Relaxed structures from a DFT study of interstitial F in a stack of amorphous HfO2 between TiN(001) electrodes

They can include metastable forms and reference structures, such as a clean host or a free molecule. Learned potentials proposed many of the starting structures, and made any amorphous part.

A periodic cell (FHf53N65O106Ti65), relaxed in r2SCAN:
290
Lattice="10.79 0 0 0 10.79 0 -0.3902 -0.1193 27.2244" pbc="T T T"
N 0.328 0.294 0.027
Ti 2.41 0.688 -0.001
N 4.489 1.142 0.021
N 8.626 1.981 0.035
Ti 8.148 4.062 0.025
Ti 1.634 4.931 0.015
Ti 5.693 5.717 0.005
N 7.775 6.148 0.027
Ti 9.85 6.561 0.038
N 1.152 6.939 0.001
Ti 3.241 7.336 0.027
Ti 7.329 8.137 0.048
Ti 6.556 1.663 0.051
Ti 10.679 2.289 0.052
Ti 0.751 9.027 0.086
Ti 4.878 9.863 0.059
Ti 9.079 10.757 0.092
Ti 2.042 2.762 2.005
N 4.079 3.222 2.042
Ti 10.255 4.502 2.032
N 1.579 4.873 2.046
Ti 3.641 5.3 2.048
Ti 2.842 9.438 2.033
Ti 0.341 0.314 2.129
N 2.416 0.705 2.087
Ti 4.484 1.132 2.096
N 6.549 1.569 2.123
Ti 8.619 1.981 2.121
N 10.703 2.383 2.073
Ti 6.129 3.63 2.052
N 8.188 4.057 2.093
N 5.713 5.712 2.078
Ti 7.787 6.14 2.12
N 9.856 6.558 2.11
Ti 1.141 6.947 2.112
N 3.237 7.361 2.095
Ti 5.325 7.79 2.12
N 7.37 8.212 2.114
Ti 9.431 8.604 2.059
N 0.745 9.027 2.14
N 4.89 9.855 2.131
Ti 6.939 10.297 2.06
N 9.039 10.701 2.134
N 2.165 2.683 3.971
N 10.115 4.577 4.049
Ti 1.638 4.924 4.03
Ti 10.663 2.333 4.066
Ti 2.413 0.719 4.24
N 4.49 1.139 4.239
Ti 6.568 1.54 4.246
N 8.642 1.983 4.249
Ti 4.077 3.22 4.186
N 6.131 3.637 4.209
Ti 8.186 4.052 4.206
N 3.628 5.282 4.22
Ti 5.684 5.721 4.217
N 7.779 6.14 4.227
Ti 9.874 6.549 4.243
N 1.156 6.944 4.231
Ti 3.222 7.375 4.227
N 5.311 7.788 4.212
Ti 7.39 8.236 4.24
N 9.456 8.623 4.242
Ti 0.741 9.043 4.233
N 2.822 9.445 4.236
Ti 4.89 9.841 4.243
N 6.965 10.278 4.234
N 0.332 0.328 4.267
Ti 9.045 10.695 4.282
F 0.792 3.626 5.284
N 4.043 3.219 6.34
Ti 6.121 3.624 6.34
N 8.219 4.044 6.345
N 5.726 5.713 6.312
Ti 7.809 6.114 6.35
Ti 1.145 6.95 6.346
N 3.24 7.384 6.329
Ti 5.34 7.796 6.305
N 7.401 8.202 6.346
Ti 0.316 0.334 6.414
N 2.383 0.763 6.375
Ti 4.452 1.176 6.403
N 6.548 1.552 6.36
Ti 8.611 1.975 6.39
Ti 10.244 4.497 6.444
Ti 3.666 5.269 6.417
N 9.882 6.525 6.363
Ti 9.477 8.598 6.401
N 0.74 9.039 6.368
Ti 2.806 9.491 6.432
N 4.891 9.87 6.356
Ti 6.961 10.268 6.396
N 9.036 10.68 6.404
Ti 2.034 2.769 6.542
N 10.59 2.259 6.638
N 1.675 5.024 6.658
Ti 3.261 7.367 8.304
Ti 6.559 1.52 8.425
Ti 4.105 3.318 8.44
N 6.135 3.627 8.412
Ti 8.162 3.962 8.419
Ti 5.738 5.761 8.373
Ti 9.957 6.536 8.45
N 5.329 7.801 8.416
Ti 7.388 8.228 8.407
Ti 0.726 9.001 8.428
Ti 4.947 9.8 8.405
Ti 2.34 0.733 8.47
N 1.971 2.817 8.512
N 10.278 4.474 8.465
N 7.815 6.109 8.493
N 1.172 7.008 8.466
Ti 9.021 10.687 8.49
N 0.321 0.315 8.626
N 4.455 1.173 8.566
N 8.563 1.944 8.568
Ti 10.654 2.437 8.612
Ti 1.524 4.924 8.605
N 3.669 5.357 8.578
N 9.491 8.604 8.579
N 2.842 9.422 8.561
N 6.96 10.234 8.587
O 5.756 5.77 10.431
O 8.182 4.029 10.476
O 7.643 8.132 10.495
O 6.528 1.285 10.598
O 10.371 2.283 10.575
O 4.094 3.354 10.638
O 1.711 5.219 10.638
Hf 7.717 5.966 10.638
O 9.846 6.481 10.617
O 0.762 9.205 10.552
O 2.444 0.568 10.659
Hf 4.44 1.417 10.722
Hf 2.847 9.25 10.687
O 4.8 10.044 10.655
O 9.001 10.631 10.723
Hf 3.81 5.356 10.763
Hf 0.301 0.557 11.226
O 3.457 7.395 11.177
Hf 9.722 8.486 11.186
Hf 8.303 2.2 11.277
Hf 6.779 9.867 11.275
Hf 0.544 5.584 12.213
O 5.718 8.471 12.555
O 7.643 6.111 12.693
O 8.335 8.998 12.657
O 1.276 1.368 12.809
O 4.169 1.628 12.794
O 7.207 3.026 12.772
O 4.23 5.415 12.845
O 10.487 7.401 12.807
O 2.628 9.27 12.845
O -0.11 9.914 12.813
O 9.572 1.556 12.851
O 6.978 0.259 12.959
O 9.999 4.315 12.985
O 1.877 3.996 13.083
Hf 3.983 7.5 13.295
O 1.872 6.604 13.548
Hf 3.788 3.591 13.706
Hf 2.783 0.432 13.752
Hf 7.198 7.765 13.824
Hf 8.957 10.645 13.825
Hf 7.778 4.473 13.885
Hf 0.377 2.846 13.973
Hf 0.831 8.462 14.152
O 5.479 7.174 14.701
O 4.426 10.281 14.725
Hf 6.09 0.727 14.777
O 2.444 2.186 14.849
O 7.374 9.394 15.024
O 5.003 2.352 15.149
O 6.253 4.699 15.107
O 8.037 1.157 15.195
O 2.942 7.895 15.192
O 1.744 10.15 15.185
O 9.932 9.566 15.325
O 8.957 3.852 15.385
O 0.579 4.627 15.442
O 8.182 6.533 15.366
O -0.095 1.532 15.506
O 3.441 4.517 15.495
Hf 2.048 5.976 15.616
O 0.3 7.164 15.821
Hf 9.747 5.501 16.417
Hf 6.211 6.205 16.403
Hf 3.771 9.412 16.46
Hf 3.535 2.609 16.615
O 6.18 -0.048 16.736
Hf 9.032 2.281 16.664
Hf 0.407 10.62 16.661
Hf 8.013 9.622 16.941
O 3.296 0.661 17.083
O 4.795 7.759 17.13
O 9.337 0.41 17.426
O 7.351 2.406 17.672
O 10.194 3.633 17.707
O 7.686 5.258 17.701
O 2.114 6.367 17.681
O 1.979 9.293 17.716
O 5.022 5.197 17.811
O 7.264 7.867 17.842
O 4.933 2.518 18.047
O 2.366 3.6 17.989
O 10.13 9.094 17.991
O 1.026 1.098 18.123
O 10.06 6.397 18.278
Hf 0.8 7.736 18.513
O 4.486 9.874 18.496
Hf 5.945 0.823 18.674
Hf 6.398 3.849 18.688
O 7.559 10.409 18.851
Hf 3.294 5.227 18.95
Hf 2.674 0.106 19.06
Hf 0.685 2.883 19.126
Hf 5.388 8.095 19.058
Hf 8.318 6.519 19.404
Hf 9.52 10.384 19.596
O 9.74 1.603 19.789
O 3.803 7.046 19.934
O 6.827 2.12 20.076
O 6.386 6.629 20.087
O 0.704 10.055 20.107
O 4.435 1.008 20.196
O 4.697 4.218 20.225
O 7.625 4.544 20.233
O 8.643 8.484 20.186
O 1.957 1.64 20.42
O 2.066 4.366 20.4
O 1.155 7.094 20.381
O 10.342 3.825 20.549
O 5.951 9.342 20.612
O 3.054 9.645 20.76
Hf 8.535 2.808 20.867
O 9.372 6.26 21.184
Hf 3.435 2.848 21.482
Hf 0.448 5.365 21.494
Hf 5.749 5.373 21.671
Hf 1.505 -0.014 21.837
Hf 2.786 7.642 21.759
Hf 7.651 9.069 21.838
Hf 4.714 10.445 21.811
O 9.053 10.627 21.779
O 3.292 0.964 22.554
O 6.653 7.244 22.638
O 4.984 3.501 22.682
O 4.168 6.171 22.652
O 8.409 2.374 22.776
O 1.717 6.24 22.819
O 4.265 8.671 22.778
O 2.221 3.551 22.939
O 1.7 9.11 22.909
O 0.528 1.216 23.034
O 7.094 4.785 22.996
O 6.437 10.385 22.95
O 10.077 4.809 23.094
Hf 8.549 6.205 23.051
O 8.997 8.212 23.089
Hf 9.427 0.992 23.584
Hf 2.957 5.231 24.291
Hf 5.176 7.553 24.291
Hf 5.937 3.591 24.579
Hf 1.727 2.381 24.664
Hf 2.328 9.263 24.948
O 8.562 10.519 24.947
O 10.345 2.299 25.042
O 5.135 5.555 24.971
O 9.251 6.388 25.035
O 3.09 7.252 24.975
O 2.135 0.491 25.126
O 6.12 1.614 25.054
O 3.624 3.304 25.066
Hf 9.84 4.313 25.078
O 1.193 4.569 25.127
O 6.944 8.281 25.106
Hf 9.209 8.474 25.104
O 4.547 9.536 25.118
Hf 6.394 10.446 25.058
O 7.859 3.891 25.216
O 0.341 8.927 25.202
N 1.62 2.619 27
N 5.733 3.558 27.038
N 3.252 5.181 27.132
N 2.435 9.29 27.114
Ti 3.709 3.088 27.161
N 9.905 4.338 27.167
N 4.924 7.655 27.187
N 9.039 8.524 27.208
N 6.571 10.205 27.171

A periodic cell (FHf53N65O106Ti65), relaxed in r2SCAN:
290
Lattice="10.79 0 0 0 10.79 0 -0.3902 -0.1193 27.2244" pbc="T T T"
N 0.32 0.303 0.019
Ti 2.389 0.714 0.01
Ti 6.551 1.671 0.018
N 8.634 1.986 0.047
Ti 8.174 4.059 0.046
Ti 1.625 4.903 0.033
Ti 5.707 5.726 0.007
N 7.782 6.142 0.04
N 1.148 6.926 0.003
Ti 7.334 8.137 0.042
Ti 4.886 9.848 0.037
Ti 10.702 2.303 0.066
Ti 9.849 6.544 0.064
Ti 0.74 9.022 0.058
Ti 9.082 10.772 0.095
Ti 4.5 1.173 2.038
N 4.063 3.244 2.038
Ti 2.79 9.396 1.995
Ti 6.958 10.313 2.035
Ti 0.31 0.309 2.124
N 2.4 0.728 2.068
N 6.569 1.583 2.092
Ti 8.635 1.996 2.132
N 10.708 2.387 2.11
Ti 2.004 2.804 2.066
Ti 6.139 3.635 2.064
N 8.212 4.061 2.119
Ti 10.293 4.477 2.075
N 1.576 4.87 2.096
Ti 3.628 5.306 2.051
N 5.718 5.709 2.076
Ti 7.789 6.125 2.131
N 9.861 6.535 2.133
Ti 1.15 6.93 2.115
N 3.233 7.346 2.07
Ti 5.318 7.771 2.096
N 7.371 8.202 2.107
Ti 9.445 8.589 2.058
N 0.72 9.015 2.117
N 4.886 9.857 2.079
N 9.038 10.696 2.133
N 4.589 1.324 3.999
N 2.711 9.297 4.018
Ti 2.352 0.76 4.059
Ti 4.937 9.821 4.058
Ti 6.549 1.558 4.231
N 8.625 1.976 4.243
Ti 10.712 2.385 4.226
N 1.998 2.79 4.225
Ti 4.06 3.233 4.182
N 6.143 3.653 4.204
Ti 8.225 4.048 4.224
N 10.29 4.466 4.221
Ti 1.578 4.854 4.198
N 3.644 5.292 4.217
Ti 5.716 5.729 4.211
N 7.798 6.125 4.232
N 1.148 6.938 4.222
Ti 3.225 7.376 4.215
N 5.298 7.805 4.214
Ti 7.38 8.215 4.25
N 9.455 8.617 4.242
Ti 0.741 9.038 4.217
N 6.947 10.282 4.236
N 0.342 0.314 4.267
Ti 9.858 6.542 4.254
Ti 9.042 10.687 4.265
F 3.664 10.723 5.313
N 4.047 3.215 6.347
Ti 6.119 3.605 6.331
N 8.211 4.04 6.336
Ti 10.306 4.476 6.343
N 5.725 5.709 6.314
Ti 7.803 6.1 6.349
Ti 1.151 6.98 6.322
N 3.238 7.378 6.323
Ti 5.326 7.793 6.331
Ti 0.291 0.332 6.413
N 6.533 1.543 6.354
Ti 8.592 1.984 6.368
N 10.679 2.399 6.395
Ti 1.963 2.813 6.378
N 1.568 4.883 6.378
Ti 3.651 5.268 6.399
N 9.881 6.535 6.357
N 7.41 8.193 6.359
Ti 9.503 8.604 6.403
N 0.755 9.05 6.36
Ti 7 10.269 6.42
N 9.041 10.69 6.402
N 2.244 0.845 6.634
Ti 4.487 1.233 6.58
Ti 2.767 9.423 6.553
N 5.048 9.762 6.615
Ti 3.246 7.337 8.325
Ti 6.568 1.551 8.443
N 6.135 3.629 8.4
Ti 8.204 3.985 8.398
N 10.282 4.473 8.447
Ti 5.731 5.713 8.378
Ti 9.962 6.503 8.431
N 1.165 6.968 8.441
N 5.338 7.754 8.447
Ti 7.425 8.198 8.419
Ti 0.726 8.996 8.441
N 8.587 1.963 8.534
N 1.941 2.858 8.512
Ti 4.054 3.306 8.452
Ti 1.521 4.895 8.526
N 7.823 6.094 8.49
Ti 4.994 9.722 8.519
Ti 9.032 10.697 8.502
N 0.302 0.346 8.64
Ti 2.271 0.863 8.56
N 4.446 1.187 8.61
Ti 10.644 2.464 8.558
N 3.644 5.337 8.557
N 9.501 8.598 8.575
N 2.838 9.426 8.595
N 6.979 10.225 8.636
O 5.745 5.744 10.435
O 10.374 2.301 10.546
O 8.189 4.035 10.459
O 7.654 8.12 10.505
O 6.549 1.3 10.608
O 1.681 5.186 10.599
Hf 7.702 5.962 10.644
O 9.845 6.473 10.611
O 0.751 9.211 10.556
O 2.443 0.569 10.704
Hf 4.466 1.419 10.745
O 4.077 3.35 10.653
Hf 3.779 5.342 10.749
Hf 2.828 9.243 10.703
O 4.799 10.047 10.704
O 9.003 10.633 10.721
Hf 0.284 0.578 11.233
O 3.433 7.379 11.171
Hf 9.725 8.475 11.189
Hf 8.316 2.221 11.274
Hf 6.797 9.869 11.282
Hf 0.545 5.574 12.191
O 5.722 8.453 12.552
O 7.648 6.112 12.695
O 8.338 9.001 12.661
O 1.267 1.381 12.819
O 4.178 1.633 12.816
O 9.576 1.553 12.834
O 7.216 3.036 12.77
O 4.227 5.413 12.837
O 10.494 7.397 12.8
O -0.107 9.916 12.824
O 2.623 9.258 12.858
O 6.974 0.257 12.965
O 10.002 4.314 12.979
O 1.88 4 13.081
Hf 3.983 7.487 13.292
O 1.871 6.598 13.545
Hf 2.775 0.433 13.744
Hf 3.789 3.595 13.709
Hf 7.195 7.766 13.825
Hf 8.958 10.648 13.83
Hf 7.779 4.478 13.892
Hf 0.379 2.858 13.984
Hf 0.835 8.459 14.146
O 5.477 7.17 14.704
O 4.421 10.286 14.727
Hf 6.084 0.729 14.781
O 2.445 2.187 14.853
O 7.372 9.393 15.026
O 6.252 4.699 15.11
O 8.035 1.162 15.191
O 5.008 2.359 15.161
O 2.941 7.891 15.193
O 1.743 10.15 15.185
O 9.925 9.566 15.332
O 8.964 3.851 15.384
O 0.581 4.622 15.447
O 8.181 6.529 15.369
O -0.1 1.529 15.504
O 3.442 4.52 15.497
Hf 2.046 5.976 15.615
O 0.296 7.16 15.818
Hf 9.748 5.501 16.419
Hf 6.209 6.206 16.406
Hf 3.766 9.411 16.457
Hf 3.536 2.609 16.616
O 6.183 -0.046 16.738
Hf 9.028 2.279 16.665
Hf 0.404 10.62 16.66
Hf 8.014 9.618 16.942
O 3.296 0.661 17.084
O 4.793 7.76 17.13
O 9.334 0.411 17.429
O 7.348 2.406 17.673
O 10.191 3.632 17.709
O 7.684 5.256 17.705
O 2.11 6.369 17.682
O 1.976 9.293 17.715
O 5.02 5.197 17.812
O 7.262 7.864 17.843
O 2.364 3.602 17.99
O 10.125 9.092 17.991
O 1.025 1.1 18.119
O 4.929 2.517 18.054
O 10.057 6.397 18.281
Hf 0.796 7.738 18.515
O 4.485 9.876 18.496
Hf 5.945 0.822 18.674
Hf 6.395 3.848 18.69
Hf 3.29 5.229 18.949
O 7.557 10.405 18.854
Hf 2.673 0.106 19.055
Hf 0.684 2.884 19.124
Hf 5.385 8.095 19.058
Hf 8.314 6.515 19.406
Hf 9.517 10.383 19.595
O 9.741 1.6 19.794
O 3.798 7.048 19.932
O 6.826 2.118 20.077
O 6.381 6.628 20.088
O 0.704 10.05 20.098
O 4.434 1.012 20.201
O 4.695 4.217 20.225
O 7.62 4.543 20.239
O 8.643 8.48 20.188
O 1.956 1.639 20.417
O 2.065 4.366 20.4
O 1.149 7.091 20.384
O 10.34 3.824 20.549
O 5.949 9.339 20.614
O 3.052 9.649 20.757
Hf 8.534 2.806 20.867
O 9.367 6.254 21.19
Hf 3.442 2.845 21.474
Hf 0.445 5.362 21.497
Hf 5.747 5.37 21.674
Hf 1.498 -0.013 21.827
Hf 2.781 7.642 21.755
Hf 7.651 9.066 21.838
Hf 4.711 10.445 21.811
O 9.062 10.621 21.786
O 3.287 0.964 22.557
O 4.163 6.173 22.649
O 6.651 7.239 22.637
O 4.975 3.507 22.687
O 8.408 2.37 22.776
O 1.714 6.239 22.82
O 4.258 8.671 22.776
O 2.216 3.552 22.928
O 1.691 9.112 22.897
O 6.438 10.386 22.943
O 0.532 1.227 23.028
O 7.091 4.78 23.003
O 10.075 4.803 23.104
Hf 8.546 6.197 23.056
O 8.994 8.202 23.089
Hf 9.431 0.995 23.585
Hf 2.959 5.231 24.283
Hf 5.173 7.554 24.29
Hf 1.722 2.385 24.632
Hf 5.95 3.599 24.587
Hf 2.326 9.275 24.936
O 8.567 10.516 24.942
O 6.139 1.62 25.039
O 10.353 2.304 25.047
O 5.128 5.557 24.968
O 9.254 6.389 25.043
O 3.082 7.253 24.97
Hf 6.399 10.447 25.048
O 2.12 0.503 25.134
O 3.612 3.304 25.068
Hf 9.852 4.321 25.094
O 1.198 4.556 25.131
O 6.944 8.279 25.1
Hf 9.208 8.472 25.101
O 4.548 9.542 25.103
O 7.871 3.899 25.227
O 0.339 8.93 25.182
N 1.613 2.642 27.043
N 5.74 3.564 27.028
N 3.248 5.177 27.144
N 2.429 9.288 27.085
N 4.112 1.047 27.209
Ti 3.687 3.105 27.157
N 9.908 4.332 27.198
Ti 2.847 7.197 27.221
N 4.922 7.652 27.159
N 9.039 8.517 27.203
N 6.58 10.208 27.156

A periodic cell (FHf53N65O106Ti65), relaxed in r2SCAN:
290
Lattice="10.79 0 0 0 10.79 0 -0.3902 -0.1193 27.2244" pbc="T T T"
N 0.34 0.295 0.002
Ti 2.423 0.708 -0.001
N 4.484 1.153 0.033
Ti 6.526 1.673 0.023
N 8.62 1.992 0.016
Ti 10.706 2.32 0.049
Ti 8.166 4.068 0.027
Ti 1.623 4.91 0.035
Ti 5.705 5.719 0.013
N 7.778 6.143 0.035
N 1.157 6.928 0.02
Ti 3.248 7.325 0.034
Ti 7.326 8.138 0.046
Ti 9.853 6.541 0.074
Ti 0.763 9.013 0.061
Ti 4.887 9.865 0.06
Ti 9.072 10.762 0.071
Ti 9.463 8.598 2.049
Ti 2.822 9.434 2.03
Ti 6.935 10.299 2.035
Ti 0.362 0.311 2.075
N 2.429 0.729 2.085
Ti 4.481 1.148 2.096
N 6.53 1.573 2.098
Ti 8.6 2.005 2.082
N 10.707 2.383 2.086
Ti 2.011 2.79 2.066
N 4.061 3.225 2.075
Ti 6.124 3.637 2.071
N 8.195 4.074 2.098
Ti 10.285 4.472 2.054
N 1.579 4.865 2.099
Ti 3.636 5.298 2.073
N 5.71 5.716 2.085
Ti 7.771 6.14 2.123
N 9.867 6.537 2.129
Ti 1.173 6.925 2.128
N 3.238 7.359 2.104
Ti 5.312 7.786 2.119
N 7.375 8.209 2.11
N 0.755 9.005 2.115
N 4.886 9.862 2.126
N 9.04 10.697 2.093
N 0.535 0.189 4.027
N 8.456 2.092 4.07
Ti -0.043 2.446 4.082
Ti 8.975 10.611 4.065
Ti 2.424 0.714 4.249
N 4.476 1.151 4.238
Ti 6.536 1.561 4.25
N 1.973 2.793 4.226
Ti 4.032 3.236 4.202
N 6.111 3.649 4.205
Ti 8.202 4.062 4.212
N 10.285 4.452 4.223
Ti 1.579 4.875 4.223
N 3.644 5.292 4.221
Ti 5.701 5.727 4.218
N 7.793 6.129 4.234
N 1.161 6.951 4.225
Ti 3.233 7.362 4.224
N 5.307 7.786 4.215
N 9.463 8.629 4.242
Ti 0.76 9.029 4.22
N 2.841 9.434 4.235
Ti 4.913 9.848 4.243
N 6.982 10.287 4.234
Ti 9.874 6.549 4.251
Ti 7.388 8.212 4.254
F 9.89 1.08 5.29
N 4.051 3.22 6.342
Ti 6.152 3.622 6.33
N 8.216 4.027 6.341
N 5.723 5.71 6.308
Ti 1.136 6.975 6.322
N 3.232 7.372 6.318
Ti 5.324 7.799 6.308
N 2.384 0.752 6.375
Ti 4.456 1.176 6.426
N 6.555 1.558 6.36
Ti 1.959 2.797 6.394
Ti 10.298 4.468 6.383
N 1.574 4.888 6.376
Ti 3.663 5.266 6.382
Ti 7.802 6.097 6.364
N 9.877 6.532 6.373
N 7.391 8.194 6.362
Ti 9.481 8.605 6.434
N 0.733 9.051 6.362
Ti 2.793 9.477 6.425
N 4.89 9.867 6.365
Ti 6.957 10.272 6.429
Ti 8.576 2.011 6.469
Ti 0.377 0.297 6.588
N -0.014 2.516 6.628
N 8.943 10.541 6.678
Ti 3.251 7.35 8.287
Ti 6.532 1.532 8.435
Ti 4.063 3.306 8.422
N 6.123 3.637 8.395
Ti 8.194 3.996 8.419
Ti 5.716 5.734 8.368
N 1.178 6.976 8.438
N 5.307 7.783 8.415
Ti 7.371 8.201 8.423
Ti 0.728 8.973 8.441
Ti 4.937 9.793 8.417
Ti 2.379 0.796 8.473
N 8.575 1.966 8.548
N 1.992 2.849 8.509
N 10.298 4.495 8.492
Ti 1.548 4.918 8.506
N 3.653 5.345 8.54
N 7.808 6.102 8.496
Ti 9.961 6.501 8.457
N 0.33 0.335 8.626
N 4.454 1.18 8.571
Ti -0.056 2.525 8.629
N 9.499 8.583 8.623
N 2.839 9.413 8.566
N 6.943 10.225 8.64
Ti 8.983 10.683 8.593
O 5.734 5.76 10.427
O 8.17 4.025 10.483
O 7.628 8.121 10.509
O 6.527 1.302 10.609
O 10.373 2.286 10.578
O 4.079 3.352 10.624
O 1.685 5.198 10.601
Hf 7.69 5.96 10.642
O 9.833 6.467 10.617
O 0.759 9.206 10.557
O 2.443 0.571 10.663
Hf 4.439 1.42 10.729
Hf 3.773 5.347 10.737
Hf 2.841 9.249 10.687
O 4.792 10.046 10.659
O 8.995 10.633 10.757
Hf 0.308 0.563 11.231
O 3.435 7.388 11.163
Hf 9.718 8.471 11.182
Hf 8.299 2.21 11.293
Hf 6.769 9.863 11.275
Hf 0.543 5.571 12.19
O 5.707 8.467 12.552
O 7.633 6.107 12.695
O 8.334 8.988 12.66
O 1.277 1.369 12.812
O 4.169 1.632 12.796
O 7.203 3.023 12.79
O 4.219 5.408 12.823
O 10.498 7.396 12.793
O 2.628 9.269 12.844
O -0.107 9.913 12.821
O 9.575 1.559 12.861
O 6.975 0.254 12.96
O 9.996 4.314 12.982
O 1.873 3.993 13.074
Hf 3.974 7.486 13.287
O 1.874 6.597 13.541
Hf 3.783 3.593 13.701
Hf 2.783 0.431 13.755
Hf 7.187 7.764 13.821
Hf 8.955 10.639 13.82
Hf 7.776 4.476 13.893
Hf 0.373 2.848 13.976
Hf 0.832 8.457 14.143
O 5.468 7.163 14.695
O 4.426 10.286 14.727
Hf 6.091 0.729 14.779
O 2.443 2.188 14.849
O 7.364 9.387 15.025
O 5.004 2.354 15.149
O 6.252 4.696 15.115
O 8.04 1.147 15.199
O 2.938 7.894 15.187
O 1.742 10.147 15.183
O 9.921 9.571 15.332
O 8.96 3.851 15.386
O 0.579 4.624 15.445
O 8.178 6.53 15.363
O -0.091 1.535 15.513
O 3.44 4.52 15.489
Hf 2.045 5.977 15.614
O 0.293 7.161 15.809
Hf 9.747 5.504 16.416
Hf 6.209 6.208 16.403
Hf 3.768 9.411 16.457
Hf 3.536 2.611 16.612
O 6.183 -0.044 16.737
Hf 9.033 2.28 16.665
Hf 0.407 10.621 16.66
Hf 8.016 9.626 16.935
O 3.295 0.662 17.08
O 4.794 7.76 17.127
O 9.339 0.413 17.434
O 7.351 2.407 17.672
O 10.193 3.632 17.711
O 7.686 5.26 17.702
O 2.11 6.371 17.681
O 1.98 9.293 17.715
O 5.021 5.199 17.811
O 7.264 7.869 17.84
O 4.932 2.519 18.047
O 2.366 3.603 17.989
O 10.131 9.094 17.99
O 1.027 1.098 18.124
O 10.061 6.4 18.277
Hf 0.8 7.741 18.521
O 4.487 9.876 18.494
Hf 5.948 0.824 18.673
Hf 6.398 3.85 18.686
Hf 3.292 5.23 18.949
O 7.56 10.408 18.852
Hf 2.676 0.107 19.056
Hf 0.686 2.884 19.125
Hf 5.39 8.097 19.056
Hf 8.318 6.518 19.403
Hf 9.52 10.384 19.593
O 9.743 1.601 19.796
O 3.803 7.048 19.934
O 6.828 2.122 20.076
O 6.386 6.631 20.086
O 0.706 10.046 20.102
O 4.437 1.012 20.197
O 4.698 4.218 20.224
O 7.626 4.545 20.232
O 8.646 8.482 20.186
O 1.958 1.638 20.419
O 2.069 4.366 20.402
O 1.155 7.092 20.387
O 10.345 3.825 20.55
O 5.952 9.34 20.612
O 3.056 9.648 20.758
Hf 8.536 2.81 20.867
O 9.371 6.256 21.188
Hf 3.44 2.847 21.477
Hf 0.448 5.363 21.499
Hf 5.747 5.374 21.671
Hf 1.505 -0.016 21.831
Hf 2.787 7.642 21.761
Hf 7.655 9.067 21.837
Hf 4.715 10.446 21.809
O 9.064 10.621 21.785
O 3.293 0.965 22.555
O 6.652 7.242 22.637
O 4.973 3.509 22.689
O 4.167 6.175 22.653
O 8.412 2.37 22.774
O 1.717 6.24 22.824
O 4.266 8.674 22.779
O 2.217 3.551 22.934
O 1.705 9.113 22.907
O 6.441 10.388 22.943
O 0.538 1.22 23.032
O 7.09 4.781 22.993
O 10.076 4.804 23.102
Hf 8.546 6.198 23.054
O 8.997 8.203 23.088
Hf 9.436 0.994 23.581
Hf 2.96 5.234 24.292
Hf 5.178 7.554 24.291
Hf 1.73 2.386 24.642
Hf 5.935 3.597 24.59
Hf 2.337 9.269 24.95
O 8.57 10.517 24.941
O 6.108 1.614 25.047
O 10.357 2.303 25.04
O 5.128 5.558 24.973
O 9.257 6.39 25.037
O 3.09 7.253 24.977
Hf 6.401 10.445 25.049
O 2.142 0.502 25.134
O 3.614 3.309 25.078
Hf 9.849 4.317 25.088
O 1.198 4.561 25.135
O 6.948 8.279 25.102
Hf 9.217 8.473 25.099
O 4.553 9.538 25.115
O 7.861 3.901 25.214
O 0.352 8.914 25.187
N 1.614 2.637 27.041
N 5.729 3.565 27.036
N 2.443 9.29 27.111
Ti 3.671 3.101 27.192
N 9.904 4.343 27.185
N 3.246 5.182 27.158
N 4.923 7.654 27.185
N 9.045 8.506 27.195
N 6.566 10.209 27.156
